wurtzite GaN in P63mc, Sc on Ga's site next to a vacancy of Ga, charge -2, spin 1/2, about C1 symmetry, nucleus: Sc with 4 N at 1.94 to 2.17 Å, part of the defect, 4.59 Å from the atom with the most spin / HSE (remark: not checked against measurements; the sign means little, as η is near 1) / scandium-45 quadrupole coupling constant (QCC): 25.4 MHz / EFG asymmetry parameter η: 0.91
HfZrO4 (hafnium zirconate) in Pc, No. 7, F–Sc defect pair (F_O–Sc_Hf), polar orthorhombic phase, Hf and Zr in alternate (001) planes, charge -1, spin 1/2, on the O site with 2 Hf and 1 Zr at a mean 2.11 Å, about C1 symmetry, nucleus: Sc with 6 O at 2.11 to 2.34 Å and 1 F at 2.13 Å, part of the defect, 3.97 Å from the atom with the most spin / PBEsol on HSE06 geometries (remark: not checked against measurements) / scandium-45 quadrupole coupling constant (QCC): 12.5 MHz
wurtzite aluminium nitride, C–Sc defect pair (C_N–Sc_Al), charge 0, spin 1/2, about C3v symmetry, nucleus: Sc with 3 N at 2.04 to 2.05 Å and 1 C at 2.12 Å, part of the defect, 2.12 Å from the atom with the most spin / r2SCAN on HSE06 geometries (remark: not checked against measurements) / scandium-45 quadrupole coupling constant (QCC): -26.6 MHz